At the MACE-MPA-0 (machine-learned potential) level, the (100) TaNbN$_{2}$ surface [Imm2] (4.4 Å thin film) shows a surface energy of 2.65 J/m².